DFT results

With HSE06, we obtain for K2SnH6 (Fm-3m) a calculated band gap of 2.2 eV.

Calculations on Ni6AgSb (P-6m2) (in the Ni6InSb lattice) with PBEsol (remark: without LO-TO splitting) yield a highest zone-center phonon frequency of 262 cm-1.

Calculations on Ga5N2P3 (R3m) with PBEsol (remark: without LO-TO splitting) yield a highest zone-center phonon frequency of 613 cm-1.

Calculations on Ti2S2SeTe (P3m1) with PBEsol+DMFT yield a largest lasting moment of a d shell in the paramagnet of 0.097 μB, a largest instantaneous moment of a d shell of 1.512 μB and a mass enhancement of the quasiparticles of 1.145.

With MS-PBEl, we obtain for wurtzite ZnS (uniaxially strained by -1.2% along [11-20]) an energy relative to the unstrained cell of 1.063 meV/atom and a uniaxial stress, positive in tension of -1.381 GPa.

Calculations on ZnAl2SnP4 (I-42m) with LDA yield a calculated band gap of 1.2 eV.

Calculations on CaSc2ZrO6 (R3) (+3.6% shear strain between [11-20] and [0001]) with r2SCAN yield a lowest optical phonon at the zone centre (negative if imaginary) of 173.7 cm⁻¹, a mean electronic relative permittivity of 4.174 and a long-wavelength refractive index (mean over directions) of 2.043.

Calculations on ZrAgAl (P-6m2) with r2SCAN yield a density of states within about 0.2 eV of the Fermi level of 0.580 states/eV per atom and a mean Fermi velocity of 4.068 10⁵ m/s.

Calculations on Cs2Li4AsSb (Pmm2) with PBEsol (remark: doubtful) yield a static dielectric constant of 12.

Calculations on Ca2AlGaO5 (Cm) with HSE06 yield a density of 4.017 g/cm³, a mean distance to the nearest neighbour of 1.926 Å, a lattice constant a of 7.573 Å, a lattice constant b of 7.768 Å, a lattice constant c of 8.144 Å and a β of the conventional cell of 117.6 °.

Calculations on In4PN2Sb (Pm) with PBEsol yield a volume of 21 Å³/atom.

Calculations on Ti3MoIr2 (Cmmm) with RPA@r2SCAN yield a formation energy of -0.8 eV/atom.